DFT results

cubic CsMgVO4 (space group F-43m, cubic); DFT-r2SCAN; E_form: -2.67 eV per atom
orthorhombic nickel iodide (space group Pnnm, orthorhombic); r2SCAN+rVV10; E_form: -0.25 eV per atom [observed: NiI2 (R-3m): formation enthalpy = -22.4 kcal/mol (298 K)]
Na2SrTa2O7 (space group I4/mmm); r2SCAN+rVV10; E_form: -2.99 eV per atom
tetragonal Zr2TiRu3Sb3 (space group I-4m2, tetragonal); DFT-r2SCAN; E_form: -0.62 eV per atom
orthorhombic zirconium oxysulfide (space group Pnma, orthorhombic); DFT-PBE; E_form: -2.38 eV per atom
tetragonal Na2CdI4 (space group I-42m, tetragonal); HSEsol; E_form: -1.05 eV per atom
cubic sodium ferrite (space group P213, cubic); r2SCAN+U; E_form: -1.68 eV per atom [observed: Na2Fe2O4 (phase not stated): formation enthalpy = -1330.5 kJ/mol (298 K)]
orthorhombic GdCo2Ni4Si4 (space group Amm2, orthorhombic); DFT-r2SCAN; E_form: -0.60 eV per atom
monoclinic TlFeS2 (space group C2/m, monoclinic); DFT-r2SCAN; E_form: -0.58 eV per atom
cubic silane (space group I-43m, cubic); r2SCAN+D4; E_form: 0.00 eV per atom
hexagonal Hf3Re3Si2C (space group P-62m, hexagonal); DFT-r2SCAN; E_form: -0.55 eV per atom
monoclinic Na3BiZn2O6 (space group C2/m, monoclinic); DFT-r2SCAN; E_form: -1.56 eV per atom
tetragonal BiCdO2I (space group I4mm, tetragonal); r2SCAN+D4; E_form: -1.16 eV per atom
rhombohedral Rb3Cr2Cl9 (space group R3m, rhombohedral); r2SCAN+U; E_form: -1.82 eV per atom
tetragonal HgPdCl4 (space group P-421m, tetragonal); r2SCAN+rVV10; E_form: -0.72 eV per atom
Tl2Pt3S4 (space group Immm); r2SCAN+rVV10; E_form: -0.49 eV per atom